Simulation summary

Li-Pd compound Li3Pd [Fm-3m] by RPBE + Boltzmann transport with electron-phonon scattering (remark: the same calculation in r2SCAN missed its lab check) → intrinsic (phonon-limited) resistivity ρ at 295 K 10.5 μΩ·cm, EMFP at 295 K (ρλ product / phonon-limited resistivity) 13.0 nm
acetic acid adsorbed on bare rutile TiO2(110), coverage 0.87 per nm², reacted: split into C2H3O2 (on Ti) and H (on O), 1 O-H bond opened by HSE06-D3//r2SCAN+rVV10 (remark: depends on the slab's thickness; other products may be lower) → energy of reactive adsorption from the gas phase, negative for exothermic adsorption -2.29 eV
α-cristobalite SiO2(101) with 4.9 single silanols per nm², band of the bend of OH bonded to Si (mixed with the motion of the slab's own bonds; the higher in wavenumber of 2 such; 2 modes per cell) at the reacting site before the step O-H* + SiMe3Cl → O-SiMe2Cl* + CH4, 1.6 nm² cell by rev-vdW-DF2 (remark: not checked against measurements) → IIR per cell (E ⊥ surface) 27 km/mol
IGZO (ZnInGaO4) [R3m], point defect F_i, ordered model, charge -1, no free-carrier scattering, 1e20 defects/cm³, 300 K, relaxation-time approximation by PBEsol (partly with r2SCAN force constants) + T-matrix and Boltzmann transport (remark: the same calculation in r2SCAN missed its lab check on dopants that give free carriers; the defect's scattering is probably a little low; the real, disordered material conducts heat much less well) → ν at 50% cumulative κL 1.4 THz, phonon MFP Λ at κ_cum/κL = 50% 230 nm
a-InGaZnO (In:Ga:Zn = 2:2:1), O atom (bonded to 3 In at 2.08 to 2.13 Å), defect-free, quenched sample 1 by LAK on r2SCAN geometries (remark: such values missed their lab check; a learned potential made the glass) → ¹⁷O quadrupole coupling C_Q (eQV_zz/h) 4.78 MHz
F_O defect in a-In-Ga-Zn-O with a cation ratio of In:Ga:Zn = 2:3:1 by DD-PBE0 (remark: a learned potential made the glass; not checked against measurements; some of its traps are shallow in r2SCAN, and may ionise in a larger cell) → σ[ε(+1/-1)], site-to-site 0.41 eV
layer of atomic N on the Ru(0001) surface, 10.5 N atoms/nm² by RPBE on rescaled rev-vdW-DF2 geometries (remark: the same calculation in rev-vdW-DF2 missed its lab check on pure metals; metastable, as a structure with two adatoms bonded lies lower) → mean adsorption energy per N atom (N taken from gaseous NH3 minus 3/2 H2, negative if exothermic) 0.84 eV
4H-carborundum, point defect H_i, net spin 0 μB at charge +1 and 1 μB at charge 0 by HSE06 hybrid DFT (remark: one charge is never the lowest (negative U); one vibration describes it poorly; such barriers missed their lab check, and real ones can be far lower) → Eb,p (classical, CC diagram, q = 0 before capture) 0.03 eV
Cu3AsS4 [P-43m], r2SCAN structure by DFT (PBEsol) → mean Fermi velocity vF 3.94 ×10⁵ m/s
N_O defect in a-In-Ga-Zn-O with a cation ratio of In:Ga:Zn = 1:1:2, at an O site originally bonded to Ga at 1.83 Å, Zn at 1.95 Å, Zn at 1.97 Å, Zn at 2.05 Å by HSE06 (relaxed in HSE06) (remark: a learned potential made the glass; not checked against measurements, and a related check on crystals missed; the RPA puts such levels lower in energy; one site in one model) → (+/−) thermodynamic transition level below the conduction band edge 1.43 eV
the gas-phase reaction [ZnMeI]2 → 2 ZnMeI by a collision-limit estimate on r2SCAN-D4//PBE0-D3(BJ) (remark: not checked against measurements) → log10 k∞ (s⁻¹), upper bound, 200 °C 9.7, log10 k∞ (s⁻¹), upper bound, 300 °C 10.8, log10 k∞ (s⁻¹), upper bound, 400 °C 11.6
SiO2 on a 4H-SiC(11-20) substrate, O atom (bonded to 1 C at 1.37 Å and 1 Si at 1.66 Å with an angle of 114°; bonded to the added C; 2.8 Å into the amorphous SiO2 from the interface) at interstitial C (charge +2; 3.9 Å into the amorphous SiO2 from the interface) in a stack by r2SCAN ΔSCF on HSE06 geometries (remark: atoms' shifts narrowly missed their lab check; one small model of the interface; includes a wider rearrangement of the stack; not converged with the cell's size) → core-level shift (CLS) of O 1s from its mean binding energy inside the pristine (defect-free) amorphous SiO2 0.83 eV
AlCl2I on the Al/Ir-terminated (110) surface of IrAl by detailed balance with unit sticking on RPBE//rev-vdW-DF2 (remark: the same calculation in rev-vdW-DF2 missed its lab check on binding energies) → common logarithm of the desorption rate coefficient k_des in s⁻¹ at 200 °C 1.1, common logarithm of the desorption rate coefficient k_des in s⁻¹ at 300 °C 3.9, common logarithm of the desorption rate coefficient k_des in s⁻¹ at 400 °C 5.8
*MoO(OH) → *MoO2 + *H over Mo(321) by harmonic transition-state theory on optB88-vdW//rev-vdW-DF2 (remark: the same calculation in rev-vdW-DF2 missed its lab check on barriers) → log10(kf/s⁻¹) at 200 °C 9.6, log10(kf/s⁻¹) at 300 °C 10.2, log10(kf/s⁻¹) at 400 °C 10.6, base-10 logarithm of the per-site reverse rate constant in s⁻¹ at 300 °C and unit coverages -2.4
an extra Cu atom in borophosphosilicate glass with three B and two P to 14 Si, charge +1, mean over cells by HSE06 on r2SCAN geometries (remark: not checked against measurements; the glass is a bond-switching model; a lower path may be missing) → migration energy barrier to a distance of 10 Å, referenced to the lowest site 1.76 eV
sulfur on the Al sublattice at the Σ3 (111)[1-10] symmetric tilt grain boundary in RuAl with the CsCl structure, 1.62 solute atoms per nm² by LAK + Landauer transport (remark: the same calculation in r2SCAN missed its lab check on pure metals' clean boundaries; may not be converged) → excess specific resistance relative to the clean boundary -0.070 fΩ m², specific resistance 1.46 fΩ m², mean electron reflectivity 66.8 %, ballistic Landauer conductance per unit area 0.4593 ×10¹⁵ S/m²